DFT-PBEsol gives (Be, Sn)-codoped w-AlN with Be on 25% and Sn on 25% of cation sites (fully relaxed, single Al₂₄Be₁₂Sn₁₂N₄₈ SQS) a piezoelectrically stiffened longitudinal sound velocity along the c axis of 8.48 km s⁻¹.
r²SCAN+rVV10 gives (Be, Ti)-codoped w-GaN with Be on 16.7% and Ti on 16.7% of cation sites (fully relaxed, single Ga₃₂Be₈Ti₈N₄₈ SQS) (remark: not checked against measurements) a piezoelectrically stiffened longitudinal sound velocity along the c axis of 7.84 km s⁻¹.
DFT (LDA) predicts that (Ca, Ge)-codoped w-AlN with Ca on 12.5% and Ge on 12.5% of cation sites (fully relaxed, single Al₃₆Ca₆Ge₆N₄₈ SQS) has a piezoelectrically stiffened longitudinal sound velocity along the c axis of 9.47 km s⁻¹.
r²SCAN+rVV10 predicts that wurtzite-structure Al₀.₇₅Sc₀.₂₅N with 8.33% of its cation sites occupied by Ga ((0001) film, ε_xx = ε_yy = -3%, single SQS cell (Al₃₂Sc₁₂Ga₄N₄₈)) (remark: not checked against measurements) has a piezoelectrically stiffened longitudinal sound velocity along the c axis of 9.73 km s⁻¹.
DFT-PBEsol gives wurtzite ZnO with Ca on 8.33% of the cation sites ((0001) film at -2% biaxial strain, one quasi-random Zn44Ca4O48 cell) (remark: not checked against measurements) a piezoelectrically stiffened longitudinal sound velocity along the c axis of 6.56 km s⁻¹.
DFT (LDA) gives (Sr, Hf)-codoped w-AlN with Sr on 25% and Hf on 25% of cation sites (fully relaxed, single Al₂₄Sr₁₂Hf₁₂N₄₈ SQS) a piezoelectrically stiffened longitudinal sound velocity along the c axis of 5.30 km s⁻¹.
DFT-PBEsol predicts that (Zn, Hf)-codoped w-AlN with Zn on 8.33% and Hf on 8.33% of cation sites ((0001) film, ε_xx = ε_yy = +2%, single SQS cell (Al₄₀Zn₄Hf₄N₄₈)) (remark: not checked against measurements) has a piezoelectrically stiffened longitudinal sound velocity along the c axis of 8.30 km s⁻¹.
DFT-HSE06 predicts that (In, Lu)-codoped w-AlN with In on 4.17% and Lu on 4.17% of cation sites (fully relaxed, single Al₄₄In₂Lu₂N₄₈ SQS) has a piezoelectrically stiffened longitudinal sound velocity along the c axis of 9.82 km s⁻¹.
DFT-PBEsol predicts that (Mg, Ge)-codoped w-GaN with Mg on 4.17% and Ge on 4.17% of cation sites (fully relaxed, single Ga₄₄Mg₂Ge₂N₄₈ SQS) (remark: not checked against measurements) has a piezoelectrically stiffened longitudinal sound velocity along the c axis of 7.94 km s⁻¹.
DFT (LDA) predicts that (Be, Si)-codoped w-GaN with Be on 25% and Si on 25% of cation sites (fully relaxed, single Ga₂₄Be₁₂Si₁₂N₄₈ SQS) (remark: not checked against measurements) has a piezoelectrically stiffened longitudinal sound velocity along the c axis of 9.35 km s⁻¹.
DFT (LDA) predicts that (Ca, Si)-codoped w-AlN with Ca on 8.33% and Si on 8.33% of cation sites ((0001) film, ε_xx = ε_yy = +2%, single SQS cell (Al₄₀Ca₄Si₄N₄₈)) (remark: not checked against measurements) has a piezoelectrically stiffened longitudinal sound velocity along the c axis of 9.89 km s⁻¹.
r²SCAN+rVV10 predicts that (Li, Sc)-codoped w-ZnO with Li on 16.7% and Sc on 16.7% of cation sites (fully relaxed, single Zn₃₂Li₈Sc₈O₄₈ SQS) (remark: not checked against measurements) has a piezoelectrically stiffened longitudinal sound velocity along the c axis of 5.96 km s⁻¹.
DFT-HSE06 gives (Ca, Ge)-codoped w-GaN with Ca on 8.33% and Ge on 8.33% of cation sites (fully relaxed, single Ga₄₀Ca₄Ge₄N₄₈ SQS) (remark: not checked against measurements) a piezoelectrically stiffened longitudinal sound velocity along the c axis of 7.73 km s⁻¹.
DFT-r2SCAN predicts that wurtzite-structure GaN with 33.3% of its cation sites occupied by Gd ((0001) film, ε_xx = ε_yy = +3%, single SQS cell (Ga₃₂Gd₁₆N₄₈)) (remark: not checked against measurements) has a piezoelectrically stiffened longitudinal sound velocity along the c axis of 5.83 km s⁻¹.
DFT-PBEsol predicts that (Ca, Si)-codoped w-AlN with Ca on 16.7% and Si on 16.7% of cation sites ((0001) film, ε_xx = ε_yy = -2%, single SQS cell (Al₃₂Ca₈Si₈N₄₈)) (remark: not checked against measurements) has a piezoelectrically stiffened longitudinal sound velocity along the c axis of 9.79 km s⁻¹.
DFT (LDA) gives wurtzite-structure Al₀.₈₃Sc₀.₁₇N with 8.33% of its cation sites occupied by Lu (fully relaxed, single Al₃₆Sc₈Lu₄N₄₈ SQS) a piezoelectrically stiffened longitudinal sound velocity along the c axis of 8.24 km s⁻¹.
r²SCAN+rVV10 predicts that wurtzite-structure ZnO with 66.7% of its cation sites occupied by Mg (fully relaxed, single Mg₃₂Zn₁₆O₄₈ SQS) (remark: not checked against measurements) has a piezoelectrically stiffened longitudinal sound velocity along the c axis of 7.35 km s⁻¹.
r²SCAN+rVV10 gives wurtzite AlN with Zn on 6.25% of the cation sites and Mo on 2.08% of the cation sites (stress-free, one quasi-random Al44Zn3MoN48 cell) a piezoelectrically stiffened longitudinal sound velocity along the c axis of 10.33 km s⁻¹.
r²SCAN+rVV10 gives AlN (wurtzite), Sc content 50% of all cation sites, adjacent basal planes filled in turn by Sc (no external stress, supercell composition Al₂₄Sc₂₄N₄₈) a piezoelectrically stiffened longitudinal sound velocity along the c axis of 8.68 km s⁻¹.
DFT (LDA) predicts that (Mg, Ge)-codoped w-GaN with Mg on 16.7% and Ge on 16.7% of cation sites (fully relaxed, single Ga₃₂Mg₈Ge₈N₄₈ SQS) (remark: not checked against measurements) has a piezoelectrically stiffened longitudinal sound velocity along the c axis of 7.98 km s⁻¹.
DFT-PBEsol predicts that wurtzite-structure Al₀.₆₇Sc₀.₃₃N with 4.17% of its cation sites occupied by Gd (fully relaxed, single Al₃₀Sc₁₆Gd₂N₄₈ SQS) has a piezoelectrically stiffened longitudinal sound velocity along the c axis of 7.96 km s⁻¹.
DFT-PBEsol predicts that wurtzite Al₀.₆₇Sc₀.₃₃N with substitutional Be on 18.8% of cations, charge-compensated by N vacancies on 6.25% of the N sublattice (fully relaxed, single Al₂₃Sc₁₆Be₉N₄₅ SQS) has a piezoelectrically stiffened longitudinal sound velocity along the c axis of 8.06 km s⁻¹.
DFT-r2SCAN gives wurtzite-structure Al₀.₈₃Sc₀.₁₇N with 8.33% of its cation sites occupied by La (fully relaxed, single Al₃₆Sc₈La₄N₄₈ SQS) a piezoelectrically stiffened longitudinal sound velocity along the c axis of 8.77 km s⁻¹.
DFT-PBEsol gives wurtzite AlN with Ga on 66.7% of the cation sites (stress-free, one quasi-random Ga32Al16N48 cell) a piezoelectrically stiffened longitudinal sound velocity along the c axis of 8.66 km s⁻¹.
DFT-HSE06 predicts that wurtzite AlN doped with In (25% of all cation sites), with the dopants restricted to alternating c-planes (no external stress, supercell composition Al₃₆In₁₂N₄₈) has a piezoelectrically stiffened longitudinal sound velocity along the c axis of 9.11 km s⁻¹.
DFT-r2SCAN predicts that wurtzite-structure AlN with 12.5% of its cation sites occupied by Sc (fully relaxed, single Al₄₂Sc₆N₄₈ SQS) has a piezoelectrically stiffened longitudinal sound velocity along the c axis of 10.19 km s⁻¹.
DFT-r2SCAN predicts that wurtzite GaN:Zr with 12.5% cation-site substitution and 4.17% of cation sites vacant for charge compensation (fully relaxed, single Ga₄₀Zr₆N₄₈ SQS) (remark: not checked against measurements) has a piezoelectrically stiffened longitudinal sound velocity along the c axis of 7.13 km s⁻¹.
DFT-PBEsol gives (Li, Si)-codoped w-GaN with Li on 4.17% and Si on 8.33% of cation sites (fully relaxed, single Ga₄₂Si₄Li₂N₄₈ SQS) (remark: not checked against measurements) a piezoelectrically stiffened longitudinal sound velocity along the c axis of 8.10 km s⁻¹.
DFT (LDA) predicts that wurtzite ZnO with Li on 25% of the cation sites and Ga on 25% of the cation sites (stress-free, one quasi-random Zn24Li12Ga12O48 cell) (remark: not checked against measurements) has a piezoelectrically stiffened longitudinal sound velocity along the c axis of 6.27 km s⁻¹.
DFT-HSE06 predicts that wurtzite GaN with Be on 12.5% of the cation sites and compensating vacancies on 4.17% of the N sites (stress-free, one quasi-random Ga42Be6N46 cell) (remark: not checked against measurements) has a piezoelectrically stiffened longitudinal sound velocity along the c axis of 8.13 km s⁻¹.
r²SCAN+rVV10 gives (Zn, Si)-codoped w-AlN with Zn on 8.33% and Si on 8.33% of cation sites ((0001) film, ε_xx = ε_yy = -1%, single SQS cell (Al₄₀Zn₄Si₄N₄₈)) (remark: not checked against measurements) a piezoelectrically stiffened longitudinal sound velocity along the c axis of 10.90 km s⁻¹.
DFT-HSE06 gives wurtzite GaN with Zn on 8.33% of the cation sites and Sn on 8.33% of the cation sites (stress-free, one quasi-random Ga40Zn4Sn4N48 cell) (remark: not checked against measurements) a piezoelectrically stiffened longitudinal sound velocity along the c axis of 7.74 km s⁻¹.